Simulation summary

[ωB97M-V with measured sublimation enthalpies] reaction Ru(dmbd)(CO)3(g) + 2 CH3CH(CH3)OH(g) → Ru(s) + 2 CH3C(CH3)O(g) + 2 CH3CCH(g) + 3 HCHO(g), dmbd: 2,3-dimethylbutadiene (remark: this method missed its lab check): Δ_rH(298 K) = 5.98 eV
[ωB97M-V with measured sublimation enthalpies] the reaction MoCl5(g) + 5/2 chd(g) → Mo(s) + 5/2 C6H6(g) + 5 HCl(g), chd: 1,3-cyclohexadiene (remark: this method missed its lab check): Δ_rH(298 K) = -1.72 eV
[ωB97M-V with measured sublimation enthalpies] reaction RhCp(CO)2(g) → Rh(s) + 5/2 C2H2(g) + 2 CO(g) (remark: this method missed its lab check): Δ_rH(298 K) = 5.01 eV
[CCSD(T) with measured sublimation enthalpies] reaction Ir(CH2CHCH2)3(g) + 51/2 H2O2(g) → Ir(s) + 9 CO2(g) + 33 H2O(g): Δ_rH(298 K) = -86.20 eV